Simulation summary

At the HSE level, the (001) face of N-Nb2O5 (C2/m) (outermost layer 3 O, subsurface O, 3 O and 4 Nb, from the bulk band edges) shows an E_vac − E_VBM of 7.11 eV. In the lab, Nb2O5 (phase not stated) shows an ionisation energy of 7.79 eV.

At the HSE level, the (110) surface of SnO (Cmce) (ending in O over Sn, pattern: 1 of 2 that end so, from the bulk band edges) shows an E_vac − E_VBM of 5.32 eV. In experiments on SnO (P4/nmm), the ionisation energy is 4.65 eV (film, p-type, measured in air, photoelectron spectroscopy in air).

According to r²SCAN, the (100) surface of HgZn2S3 (Fdd2) (ending in S over HgZn2S, from the bulk band edges) has an E_vac − E_VBM of 6.09 eV.

At the HSE level, the (110) face of Li2Ti6O13 (C2/m) (outermost layer O, subsurface O and TiO, from the bulk band edges) shows an E_vac − E_VBM of 8.05 eV.

At the HSE level, the (110) face of BaAuSeF (Cmme) (outermost layer a half-occupied layer of Au, subsurface BaSeF, from the bulk band edges) shows an E_vac − E_VBM of 4.56 eV.

According to r²SCAN, the (10-14) surface of ilmenite-type ZnSnO3 (R-3) (ending in O over 2 O, from the bulk band edges) has an E_vac − E_VBM of 7.78 eV.

At the HSE level, the (010) face of petedunnite (CaZnSi2O6) (outermost layer a half-occupied layer of O, subsurface Ca, from the bulk band edges) shows an E_vac − E_VBM of 8.22 eV.

At the r²SCAN level, the (001) surface of parakeldyshite (Na2ZrSi2O7) (P-1) (ending in NaO over SiO, from the bulk band edges) shows an E_vac − E_VBM of 5.17 eV.